Computed values

Task: estimate the rev-vdW-DF2 result for cyclo[CH(SiI2)CHCHCHCH]* on Ni-terminated δ-Ni2Si(100) (b < a < c setting).
Answer: shortest interfacial I–Ni bond, adsorbate I to surface Ni 2.53 angstrom, shortest interfacial Si–Ni bond, adsorbate Si to surface Ni 2.28 angstrom, shortest Si(adsorbate)–Si(surface) bond length 2.83 angstrom, shortest interfacial C–Ni bond, adsorbate C to surface Ni 2.07 angstrom, internal I-Si bond length of the adsorbate 2.82 angstrom and internal Si-C bond length of the adsorbate 1.94 angstrom

Task: estimate the rev-vdW-DF2 result for HI on the Ni/Si-terminated NiSi(010) surface (b < a < c setting).
Answer: shortest interfacial I–Ni bond, adsorbate I to surface Ni 2.71 angstrom and internal I-H bond length of the adsorbate 1.66 angstrom

Q: What does rev-vdW-DF2 give for atomic I adsorbed on Al/Ni-terminated NiAl(110) precovered with 3.2 I per nm² (0.94 nm² surface supercell)?
A: The shortest interfacial I–Ni bond, adsorbate I to surface Ni is 2.69 angstrom and the shortest interfacial I–Al bond, adsorbate I to surface Al is 2.89 angstrom.